Calculated properties

| Crystal | Space group | System | Functional | Remark | Result |
|---|---|---|---|---|---|
| Au3MgZn4 | C2/m | (010) surface plane, slab thickness = 5.5 Å | r2SCAN | - | density of states within about 0.2 eV of the Fermi level 0.349 states/eV per atom |
| HfPt2 | - | film with its surfaces parallel to the (101) planes, ~13 Å slab cut parallel to {301} of the tetragonal parent structure, with Ni occupying the outermost Pt sites | HSE06 | - | density of states within about 0.2 eV of the Fermi level 0.344 states/eV per atom |
| SnV7 | I4/mmm | - | HSE06 | - | calculated band gap 0.0 eV |
| Sc5As4Se | I4/m | - | r2SCAN | - | lattice constant a 8.652 Å; lattice constant c 5.469 Å; density 4.896 g/cm³; mean distance to the nearest neighbour 2.701 Å; shortest distance between two atoms 2.694 Å |
| AgIrO6Pt2 | R3 | - | r2SCAN | - | volume 12 Å³/atom |
| CuO14S2ScTe2Y | P1 | - | PBEsol | doubtful | hole mass (harmonic mean over directions) 4.279 m_e |
| HgMg2S3 | Fdd2 | (010) surface plane, slab thickness = 6.1 Å | HSE12 | - | calculated smallest direct gap 3.736 eV |
| As2BaMg2O8 | R-3 | neutral Xe_i center, 52-atom host supercell, chemical potentials taken from the elemental phases | r2SCAN+D3(BJ)-ATM | - | formation energy 6.3 eV |